## clean Cu(111), ordered monolayer of the alcohol C10H5F17O (R-OH → RO* + ½ H2, R = 1H,1H,2H,2H-perfluorodecyl), 2.6 molecules per nm², 1 per cell
rev-vdW-DF2 results
remark: this kind of calculation missed its lab check
molecular layer thickness, taken as the vertical distance from the uncoated surface's top atom to the layer's top atom, H not counted: 11.3 Å

## hydroxylated α-quartz SiO2(0001) (9.7 geminal silanols/nm²), ordered monolayer of the silanetriol C11H27NO3Si (O-H* + R-Si(OH)3 → O-Si(OH)2R* + H2O, R = 11-aminoundecyl), 4.87 molecules per nm², 1 per cell
rev-vdW-DF2 results
remark: this kind of calculation missed its lab check; the silanes aren't cross-linked; includes a rearrangement of the surface
molecular layer thickness, taken as the vertical distance from the uncoated surface's top atom to the layer's top atom, H not counted: 14.7 Å

## bare CoSi2(111), ending in a Si-Co-Si trilayer, ordered monolayer of the amine C18H39N (R-NH2 → RNH2*, R = octadecyl), 3.28 molecules per nm², 2 per cell
rev-vdW-DF2 results
remark: this kind of calculation missed its lab check
molecular layer thickness, taken as the vertical distance from the uncoated surface's top atom to the layer's top atom, H not counted: 15.2 Å

## clean Rh(111), ordered monolayer of the carboxylic acid C3H6O2 (R-COOH → RCOO* + ½ H2, R = ethyl), 5.36 molecules per nm², 1 per cell
rev-vdW-DF2 results
remark: this kind of calculation missed its lab check
molecular layer thickness, taken as the vertical distance from the uncoated surface's top atom to the layer's top atom, H not counted: 4.3 Å

## clean TiC(100) surface, ordered monolayer of the thiol C12H26S (R-SH → RS* + ½ H2, R = dodecyl), 5.36 molecules per nm², 1 per cell
rev-vdW-DF2 results
remark: this kind of calculation missed its lab check
molecular layer thickness, taken as the vertical distance from the uncoated surface's top atom to the layer's top atom, H not counted: 15.8 Å

## clean NiAl(110) surface, ordered monolayer of the phosphonic acid C6H2F5O3P (R-PO(OH)2 → RPO3H* + ½ H2, R = pentafluorophenyl), 4.33 molecules per nm², 2 per cell
rev-vdW-DF2 results
remark: this kind of calculation missed its lab check
molecular layer thickness, taken as the vertical distance from the uncoated surface's top atom to the layer's top atom, H not counted: 8.3 Å

## bare θ-TaN(0001), ending in Ta, ordered monolayer of the thiol C18H38S (R-SH → RS* + ½ H2, R = octadecyl), 5.38 molecules per nm², 2 per cell
rev-vdW-DF2 results
remark: this kind of calculation missed its lab check
molecular layer thickness, taken as the vertical distance from the uncoated surface's top atom to the layer's top atom, H not counted: 22.8 Å

## clean Au(111), ordered monolayer of the sulfonic acid C6H6O3S (R-SO3H → RSO3* + ½ H2, R = phenyl), 4.58 molecules per nm², 2 per cell
rev-vdW-DF2 results
remark: this kind of calculation missed its lab check; without the herringbone reconstruction
molecular layer thickness, taken as the vertical distance from the uncoated surface's top atom to the layer's top atom, H not counted: 7.2 Å

## bare Ni(111), ordered monolayer of the carboxylic acid C3H6O2 (R-COOH → RCOO* + ½ H2, R = ethyl), 5.5 molecules per nm², 2 per cell
rev-vdW-DF2 results
remark: this kind of calculation missed its lab check
molecular layer thickness, taken as the vertical distance from the uncoated surface's top atom to the layer's top atom, H not counted: 4.7 Å

## bare W(110), ordered monolayer of the thiol C6HF5S (R-SH → RS* + ½ H2, R = pentafluorophenyl), 3.54 molecules per nm², 2 per cell
rev-vdW-DF2 results
remark: this kind of calculation missed its lab check; a packing with broken molecules is lower, so the layer may not last
molecular layer thickness, taken as the vertical distance from the uncoated surface's top atom to the layer's top atom, H not counted: 7.3 Å

## bare rutile TiO2(110), ordered monolayer of the phosphonic acid C4H11O3P (R-PO(OH)2 → RPO3H* + H*, R = butyl, H* on a surface anion), 3.49 molecules per nm², 2 per cell
rev-vdW-DF2 results
remark: this kind of calculation missed its lab check; sensitive to the slab's thickness; protons moved, so the layer isn't quite the equation's product
molecular layer thickness, taken as the vertical distance from the uncoated surface's top atom to the layer's top atom, H not counted: 5.1 Å